DFT results

- (100) monoclinic YAu₄ surface (C2/m), thickness t = 10.0 Å: LDA calculated energy gap 0.00 eV
- (110) tetragonal B₂CS surface (I4̄2d), thickness t = 10.2 Å: r2SCAN+rVV10 calculated energy gap 1.00 eV
- (112̄0) hexagonal Ag₃Te surface (P6₃/mmc), thickness t = 9.2 Å: AM05 calculated energy gap 0.00 eV
- rhombohedral AlP₃ (R3̄m): r2SCAN+rVV10 calculated energy gap 0.00 eV